[r²SCAN+rVV10] rhombohedral Sr2NH (strontium nitride hydride) in R-3m, #166: pressure coefficient of the mean refractive index = 15.56 10⁻³ per GPa, stress-optical constant C_max = 13 per TPa, highest AO figure of merit for longitudinal acoustic waves = 22.76 10⁻¹⁵ s³/kg, max. Brillouin FOM (n⁷p²/ρv) = 718 10⁻⁹ m² s/kg
[r²SCAN+rVV10] orthorhombic KICl2 (potassium dichloroiodate) in Pbca, #61: pressure coefficient of the mean refractive index = 61.52 10⁻³ per GPa, stress-optical constant C_max = 152.6 per TPa, highest AO figure of merit for longitudinal acoustic waves = 135.45 10⁻¹⁵ s³/kg, max. Brillouin FOM (n⁷p²/ρv) = 1567.4 10⁻⁹ m² s/kg
[r²SCAN+rVV10] rhombohedral PbHfBr6 in R-3, #148: pressure coefficient of the mean refractive index = 40.56 10⁻³ per GPa, stress-optical constant C_max = 43.69 per TPa, highest AO figure of merit for longitudinal acoustic waves = 81.1 10⁻¹⁵ s³/kg, max. Brillouin FOM (n⁷p²/ρv) = 997.4 10⁻⁹ m² s/kg
[r²SCAN+rVV10] rhombohedral RaHgO2 in R-3m, #166: pressure coefficient of the mean refractive index = 13.58 10⁻³ per GPa, highest AO figure of merit for longitudinal acoustic waves = 10.41 10⁻¹⁵ s³/kg, max. Brillouin FOM (n⁷p²/ρv) = 226.4 10⁻⁹ m² s/kg
[r²SCAN+rVV10] monoclinic Cs4TeS5 in Cm, #8: pressure coefficient of the mean refractive index = 74.74 10⁻³ per GPa, stress-optical constant C_max = 49.38 per TPa, highest AO figure of merit for longitudinal acoustic waves = 149.5 10⁻¹⁵ s³/kg, max. Brillouin FOM (n⁷p²/ρv) = 2104.9 10⁻⁹ m² s/kg
[r²SCAN+rVV10] Sillén-type BaBiO2Br in Cmcm, #63: pressure coefficient of the mean refractive index = 19.84 10⁻³ per GPa, stress-optical constant C_max = 14.36 per TPa, highest AO figure of merit for longitudinal acoustic waves = 29.1 10⁻¹⁵ s³/kg, max. Brillouin FOM (n⁷p²/ρv) = 382.1 10⁻⁹ m² s/kg
[r²SCAN+rVV10] cubic In2SiF6 in Fm-3m, #225: pressure coefficient of the mean refractive index = 24.74 10⁻³ per GPa, stress-optical constant C_max = 53.98 per TPa, highest AO figure of merit for longitudinal acoustic waves = 45.45 10⁻¹⁵ s³/kg, max. Brillouin FOM (n⁷p²/ρv) = 375 10⁻⁹ m² s/kg
[r²SCAN+rVV10] monoclinic Tl2TeO3 (thallium tellurite) in P2_1/c, #14: pressure coefficient of the mean refractive index = 60.35 10⁻³ per GPa, stress-optical constant C_max = 45.39 per TPa, highest AO figure of merit for longitudinal acoustic waves = 292.56 10⁻¹⁵ s³/kg, max. Brillouin FOM (n⁷p²/ρv) = 2333 10⁻⁹ m² s/kg